Computed values

| Compound | Space group | Functional | Shear modulus (Hill average) [GPa] | Young's modulus (Hill average) [GPa] |
|---|---|---|---|---|
| CaTiCd4Sb4 | P2/m | MACE-MPA-0 (machine-learned potential) | 12.04 | 33.03 |